According to ωB97M-V//ωB97X-D3(BJ), the CF₃CFCFO + F⁺ + 2e⁻ channel in the electron ionization of gas-phase C₂F₅COF (parent molecule: pentafluoropropionyl fluoride) has a 0 K thermochemical threshold energy of 22.02 eV.
According to r²SCAN-D4//ωB97X-D3(BJ), the RuCl₂ + Br⁺ + 2e⁻ channel in the electron ionization of gas-phase RuCl₂Br (remark: not checked against measurements) has a 0 K thermochemical threshold energy of 14.15 eV.
At the PBE0-D3(BJ)//ωB97X-D3(BJ) level, the gas-phase ion-pair dissociation e⁻ + CFCl₂I → CCl₂I⁺ + F⁻ + e⁻ (remark: not checked against measurements) shows a 0 K thermochemical threshold energy of 8.86 eV.
According to CCSD(T)//ωB97X-D3(BJ), the gas-phase dissociative electron attachment e⁻ + Mg(vinyl)Cl → MgCl + C2H3⁻ (remark: not checked against measurements) has a 0 K thermochemical threshold energy of 2.41 eV.
At the ωB97M-V//ωB97X-D3(BJ) level, gas-phase H₂O⁺ formation via e⁻ + W(CO)₄(OH₂) → W(CO)₄ + H₂O⁺ + 2e⁻ (remark: not checked against measurements) shows a 0 K thermochemical threshold energy of 13.63 eV.
According to B2GP-PLYP-D3(BJ)//ωB97X-D3(BJ), the gas-phase dissociative ionization e⁻ + AlH2(nBu) → AlH2⁺ + nBu + 2 e⁻ (remark: not checked against measurements) has a 0 K thermochemical threshold energy of 10.31 eV.
At the B2GP-PLYP-D3(BJ)//ωB97X-D3(BJ) level, the gas-phase dissociative electron attachment e⁻ + GeMe(OH)3 → Ge(OH)3 + CH3⁻ (remark: not checked against measurements) shows a 0 K thermochemical threshold energy of 3.50 eV.
According to PBE0-D3(BJ)//ωB97X-D3(BJ), the Br-loss channel forming MoCl₃Br⁻ in DEA to gaseous MoCl₃Br₂ (remark: not checked against measurements) has a 0 K thermochemical threshold energy of -1.44 eV.